{"compound": "Cd2MgS3", "space_group": "P-3m1", "method": "DFT (PBEsol)", "atomic volume [A^3/atom]": 19.0}
{"compound": "SnGaCu", "space_group": "P4/nmm", "method": "r2SCAN+SOC", "atomic volume [A^3/atom]": 19.0}